| Crystal | Symmetry | Case | Method | Remark | Result |
|---|---|---|---|---|---|
| NSnZr2 (0001) | P6_3/mmc, no. 194 | - | PET-MAD, on structures that it relaxed and DFT didn't | on the Zr side of (0001), with the saddle 0.43 eV below the gas | barrier to splitting gaseous H2O by a learned potential, which relaxed the structures 0.00 eV |
| CaS12Sb4Y3 (10-1) | Pm, no. 6 | - | PET-MAD, on structures that it relaxed and DFT didn't | on the first side of (10−1), with the saddle 0.61 eV below the gas | barrier to splitting gaseous H2O by a learned potential, which relaxed the structures 0.00 eV |
| HfZrTiSi4SbSe | Amm2 | (001) surface | PET-MAD, on structures that it relaxed and DFT didn't | on the first side of (001), O next to Zr, H to Se | barrier to splitting gaseous H2O by a learned potential, which relaxed the structures 1.35 eV; barrier to splitting adsorbed H2O by a learned potential, which relaxed the structures 1.75 eV; transition-state energy for splitting H2O by a learned potential, which relaxed the structures 1.35 eV; energy of H2O's fragments side by side by a learned potential, which relaxed the structures 1.26 eV |
| AuN2Ti3 (10-10) | P6_3/mmc, no. 194 | - | PET-MAD, on structures that it relaxed and DFT didn't | on (10−10), with the saddle 0.77 eV below the gas | barrier to splitting gaseous H2O by a learned potential, which relaxed the structures 0.00 eV |
| Cu2Au9Be | Cmcm | (001) surface | PET-MAD, on structures that it relaxed and DFT didn't | on the first side of (001), nearest to Au | barrier to splitting gaseous H2O by a learned potential, which relaxed the structures 0.98 eV; barrier to splitting adsorbed H2O by a learned potential, which relaxed the structures 1.25 eV; transition-state energy for splitting H2O by a learned potential, which relaxed the structures 0.98 eV; energy of H2O's fragments side by side by a learned potential, which relaxed the structures 0.56 eV |
| Pd5Tl (001) | Pmm2, no. 25 | - | PET-MAD, on structures that it relaxed and DFT didn't | on the Pd5Tl side of (001), next to Pd | barrier to splitting gaseous H2O by a learned potential, which relaxed the structures 0.30 eV; barrier to splitting adsorbed H2O by a learned potential, which relaxed the structures 0.80 eV; transition-state energy for splitting H2O by a learned potential, which relaxed the structures 0.30 eV; energy of H2O's fragments side by side by a learned potential, which relaxed the structures -0.33 eV |
| Au4Cu2Pd3Sn (010) | Cmmm, no. 65 | - | PET-MAD, on structures that it relaxed and DFT didn't | on (010), next to Au | barrier to splitting gaseous H2O by a learned potential, which relaxed the structures 1.53 eV; barrier to splitting adsorbed H2O by a learned potential, which relaxed the structures 1.71 eV; transition-state energy for splitting H2O by a learned potential, which relaxed the structures 1.53 eV; energy of H2O's fragments side by side by a learned potential, which relaxed the structures 1.15 eV |
| Bi2N4Sc3Zr3 (010) | Pnnm, no. 58 | - | PET-MAD, on structures that it relaxed and DFT didn't | on (010), with the saddle 1.03 eV below the gas | barrier to splitting gaseous H2O by a learned potential, which relaxed the structures 0.00 eV |
| Pd7Tl | P4/mmm | (001) surface | PET-MAD, on structures that it relaxed and DFT didn't | on the Pd side of (001), next to Pd | barrier to splitting gaseous H2O by a learned potential, which relaxed the structures 0.29 eV; barrier to splitting adsorbed H2O by a learned potential, which relaxed the structures 0.77 eV; transition-state energy for splitting H2O by a learned potential, which relaxed the structures 0.29 eV; energy of H2O's fragments side by side by a learned potential, which relaxed the structures -0.29 eV |
| BCo8Ir10Mn2 (0001) | R-3m, no. 166 | - | PET-MAD, on structures that it relaxed and DFT didn't | on (0001), with the saddle 0.45 eV below the gas | barrier to splitting gaseous H2O by a learned potential, which relaxed the structures 0.00 eV |
| AuBGe29Ni26Pt5Si2 (011) | Pm, no. 6 | - | PET-MAD, on structures that it relaxed and DFT didn't | on the Ge7B side of (011), with the saddle 0.05 eV below the gas | barrier to splitting gaseous H2O by a learned potential, which relaxed the structures 0.00 eV |
| BiLiO3 (001) | C2/m, no. 12 | - | PET-MAD, on structures that it relaxed and DFT didn't | on (001), O next to Bi, H to O | barrier to splitting gaseous H2O by a learned potential, which relaxed the structures 1.03 eV; barrier to splitting adsorbed H2O by a learned potential, which relaxed the structures 1.62 eV; transition-state energy for splitting H2O by a learned potential, which relaxed the structures 1.03 eV; energy of H2O's fragments side by side by a learned potential, which relaxed the structures 1.00 eV |